Mn3Fe (Pmmm) by Meep, on r²SCAN → dense-line contrast of the mask 94.0 %, mask ΔBF between two pitches 10.0 nm
Ti2In2N (R-3m) by Meep, on r²SCAN → dense-line contrast of the mask 92.9 %, mask ΔBF between two pitches 11.5 nm
Y4ScMg3 (P4/mmm, #123) by Meep, on r²SCAN → dense-line contrast of the mask 93.2 %, mask ΔBF between two pitches 12.1 nm
MoRu7 (P-6m2, #187) by Meep, on r²SCAN → dense-line contrast of the mask 91.4 %, mask ΔBF between two pitches 15.0 nm